With DFT-PBEsol, we obtain for Na3LiS6 [Cm] (remark: doubtful: the cell and its end members may not have kept one structure) an energy of mixing from Na2S3 and Li2S3 in the Cmc21 structure of 11.35 meV/atom.